Mo3S4Se2 (Cm), +1.5% biaxial strain in the (001) plane by HSE06+D3 -> cell length a 15.88 Å, unit-cell parameter b 3.226 Å, cell parameter along the c axis 7.256 Å, crystal density 5.643 g/cc, mean nearest-neighbour (NN) spacing 2.405 Å, shortest bond length from Mo to its first coordination sphere 2.369 Å
hafnium disulphide (HfS2) (R-3m, no. 166) by r²SCAN+rVV10 -> cell length a 3.625 Å, cell parameter along the c axis 35.59 Å, crystal density 5.968 g/cc, mean nearest-neighbour (NN) spacing 2.537 Å; vs experiment: HfS2 (P-3m1): density 6.03 g/cm³
In4CuO7 (C2/m), at 4 GPa by r2SCAN meta-GGA -> cell length a 11.76 Å, unit-cell parameter b 3.670 Å, cell parameter along the c axis 9.116 Å, crystal density 6.797 g/cc, mean nearest-neighbour (NN) spacing 2.008 Å, shortest bond length from In to its first coordination sphere 2.035 Å
Al5As3Se3 (Pmm2, no. 25), pressurized to 1.5 GPa by HSE06 hybrid DFT -> cell length a 3.916 Å, unit-cell parameter b 11.73 Å, cell parameter along the c axis 5.608 Å, crystal density 3.846 g/cc, mean nearest-neighbour (NN) spacing 2.387 Å, shortest bond length from As to its first coordination sphere 2.425 Å
Hf2Ir2Co2InGa (P-4m2), +2% biaxial strain in the (001) plane by r2SCAN meta-GGA -> cell length a 4.665 Å, cell parameter along the c axis 5.845 Å, crystal density 13.62 g/cc, mean nearest-neighbour (NN) spacing 2.720 Å, shortest bond length from Ir to its first coordination sphere 2.738 Å, distance from iridium to the furthest atom in its first coordination sphere 3.301 Å
Sc2PdSi2 (scandium palladium silicide) (C2/m, no. 12), uniaxial [001] strain of +1.2% by r2SCAN meta-GGA -> cell length a 10.09 Å, unit-cell parameter b 4.053 Å, cell parameter along the c axis 9.654 Å, crystal density 4.824 g/cc, mean nearest-neighbour (NN) spacing 2.563 Å, shortest bond length from Pd to its first coordination sphere 2.411 Å
MgCd2Sn3O6 (magnesium cadmium tin oxide) (P4mm, no. 99) by r²SCAN+rVV10 -> cell length a 3.969 Å, cell parameter along the c axis 12.65 Å, crystal density 5.843 g/cc, mean nearest-neighbour (NN) spacing 2.168 Å
Sr-Ni-Pd-In compound Sr4Ni3PdIn4 (Pm, no. 6), -1% (010) biaxial strain by r2SCAN meta-GGA -> cell length a 7.452 Å, unit-cell parameter b 4.561 Å, cell parameter along the c axis 8.295 Å, crystal density 6.434 g/cc, mean nearest-neighbour (NN) spacing 2.848 Å, shortest bond length from In to its first coordination sphere 2.661 Å